Formula; Case; Theory; Remark; Result
silicon vacancy near the interface of Hf₀.₅Zr₀.₅O₂/SiO₂ on the (001) surface of Si; in Si, 1.7 Å from interface 1 (upper Si(001) face in contact with SiO₂), site coordinated by 4 Si; DFT-r2SCAN; "one site in one model; one charge is only metastable; includes a wider rearrangement of the stack; the same calculation in HSE06 missed its lab check"; 0/-1 trap level above the silicon valence band edge 1.04 eV
N vacancy with added F near the Si₃N₄/Si(001) interface; in the amorphous Si₃N₄, 2.1 Å away from interface 1; DFT-HSE06; "one site in one model; one charge is only metastable; includes a wider rearrangement of the stack; the defect moves or rebonds away from this site; this method missed its lab check"; "0/-1 trap level above the silicon valence band edge 2.54 eV; 0/-2 trap level above the silicon valence band edge 2.40 eV"